Simulation summary

Within r2SCAN+rVV10, a random alloy of GaTe0.75S0.25 (space group P63/mmc) is found to have an average Ga–Te nearest-neighbor distance of 2.65 Å and an average Ga–S nearest-neighbor distance of 2.37 Å.